Computed values

Gd8C4Br3 [R-3m] was studied in r2SCAN+rVV10, where its V/N equals 22.2 Å3/atom.